Simulation summary

Q: What does r²SCAN give for the (1 0 0) orthorhombic BaAu2P4 surface (space group Fddd) (6.5 Å film)?
A: The work function is 4.2 eV.

Q: What does r²SCAN give for the (1 0 0) orthorhombic KNi2Sb2P2 surface (space group Immm) (6.3 Å film)?
A: The work function is 3.9 eV.

Q: What does r²SCAN give for the (001) surface of Ti2Cr2C3 (space group C2/m) (14.4 Å film) (remark: doubtful: the cells may be in different spin or electronic states, so their differences needn't come from the stated change)?
A: The work function is 3.9 eV.

Q: What does r²SCAN give for the (110) surface of Sc3CoIn2 (space group P4/mmm) (9.0 Å film)?
A: The work function is 3.9 eV.

Q: What does HISS give for the (1 1 1) cubic Ca8Rh surface (space group Fm-3m) (12.7 Å film)?
A: The work function is 2.9 eV.

Task: estimate the BEEF-vdW result for the (100) surface of V5GaAl2 (space group I4/mmm) (3.7 Å film).
Answer: work function 4.5 eV

Task: estimate the vdW-DF result for the (0 0 1) orthorhombic NbFeGe surface (space group Pnma) (10.5 Å film).
Answer: work function 3.9 eV

Task: estimate the r²SCAN result for the (11-20) surface of TiAuAl (space group P63/mmc) (4.4 Å film).
Answer: work function 4.7 eV

Task: estimate the HSE12s result for the (1 1 0) tetragonal W2MoGe3Si3 surface (space group I4mm) (9.2 Å film).
Answer: work function 4.3 eV

Task: estimate the PBEsol result for the (0 0 1) triclinic Sn2HgBi2 surface (space group P-1) (23.0 Å film).
Answer: work function 4.1 eV

Q: What does GAM give for the (1 1 0) tetragonal TiTaMoAl surface (space group P4mm) (9.2 Å film)?
A: The work function is 4.7 eV.

Q: What does TM give for the (110) surface of PdCu2Al (space group F-43m) (8.3 Å film)?
A: The work function is 4.8 eV.

Task: estimate the r²SCAN result for the (10-10) rhombohedral Ti3Mo3Al2 surface (space group R32) (10.2 Å film).
Answer: work function 3.9 eV

Task: estimate the PBEsol result for a thin (110)-oriented layer of ordered Sr1.5Ca0.5Zn (about 8 Å thick, with Cd for the outermost Ca).
Answer: work function 2.7 eV

Task: estimate the LDA result for the (110) surface of Ru2NiCu (space group P4/mmm) (9.0 Å film).
Answer: work function 5.2 eV

Q: What does r²SCAN give for the (010) surface of TaNb3As2P2 (space group Cm) (5.1 Å film)?
A: The work function is 4.5 eV.

Task: estimate the optB88-vdW result for the (1 0 0) tetragonal PtNi2Ga surface (space group I-4m2) (7.5 Å film).
Answer: work function 4.8 eV

Q: What does LDA give for the (1 1 0) cubic CuTeSe surface (space group P2_13) (8.9 Å film)?
A: The work function is 5.1 eV.

Task: estimate the optB88-vdW result for a thin (010)-oriented layer of Zr2ZnAl (about 8 Å thick (on the ordered crystal's own axes), with Sn for the outermost Al).
Answer: work function 3.1 eV

Q: What does HSE06 give for the (1 0 0) tetragonal NbVB surface (space group I4/mmm) (8.2 Å film)?
A: The work function is 3.9 eV.

Q: What does vdW-DF-C09 give for the (11-20) surface of V2IrC (space group P63/mmc) (4.2 Å film)?
A: The work function is 4.1 eV.

Task: estimate the PBEsol result for the (0 0 1) monoclinic Co2PdNi6 surface (space group C2/m) (14.2 Å film).
Answer: work function 4.7 eV

Task: estimate the LDA result for the (100) surface of CaRh2Ge2 (space group I4/mmm) (6.2 Å film).
Answer: work function 4.5 eV

Q: What does HSE06 give for the (1 0 1) tetragonal Ti4Ru5Al surface (space group P4/mmm) (11.9 Å film)?
A: The work function is 3.5 eV.

Task: estimate the PBEsol result for the (0 0 1) monoclinic FePt2Ni6 surface (space group C2/m) (14.4 Å film).
Answer: work function 5.1 eV

Task: estimate the rMS-RPBEl result for the (1 1 0) tetragonal Au3Ag2 surface (space group I4/mmm) (8.1 Å film).
Answer: work function 4.5 eV

Q: What does r²SCAN+SOC give for the (0 0 1) monoclinic Pd5Al2 surface (space group C2/c) (7.1 Å film)?
A: The work function is 4.5 eV.

Q: What does PBEsol give for the (1 1 1) cubic Sc2Ni6B surface (space group Fm-3m) (8.6 Å film)?
A: The work function is 4.5 eV.

Task: estimate the HSE06 result for the (0 0 1) tetragonal TaPt2 surface (space group I4/mmm) (4.2 Å film) (remark: doubtful).
Answer: work function 5.4 eV

Q: What does PBEsol give for the (11-20) surface of VCo2Si3 (space group R3m) (3.7 Å film)?
A: The work function is 4.7 eV.

Task: estimate the r²SCAN result for the (1 0 0) tetragonal WCrB2 surface (space group I4_1md) (4.5 Å film) (remark: doubtful).
Answer: work function 4.6 eV

Q: What does HSE06 give for the (0 1 0) triclinic Au3Ge2 surface (space group P-1) (10.5 Å film)?
A: The work function is 4.6 eV.